Computed values

Within PBEsol on HSE06 geometries, C-site F next to a Si vacancy defect in 4H-carborundum (4H polytype, charge +2, spin 3/2, on the hexagonal site of Si and the quasi-cubic site of C, about Cs symmetry, nucleus: C with 4 Si at 1.88 to 1.89 Å, 2.91 Å from the atom with the most spin, mean of 2 alike) (remark: a state with opposed spins is lower; not HSE06's ground state) is found to have an isotropic ¹³C hyperfine coupling constant of 5.59 MHz, a ¹³C anisotropic hyperfine parameter b (A∥ = a + 2b) of 1.71 MHz and a spin density integrated over the atom's Voronoi cell of 0.050 electrons.